Simulation summary

Compound, Symmetry, Functional, Remark, Energy of mixing from RbGaGeBr6 and RbGaGeCl6 in the P312 structure [meV/atom]
RbGaGeBr5Cl, P1, PBEsol+D3(BJ), doubtful: it includes the strain energy of another functional's geometry, -0.335
RbGaGeBrCl5, P1, DFT (LDA), doubtful: the cell and its end members may not have kept one structure, -4.956
RbGaGeBr2Cl4, C2, MACE-MPA-0 (machine-learned potential), doubtful: the cell and its end members may not have kept one structure, 0.098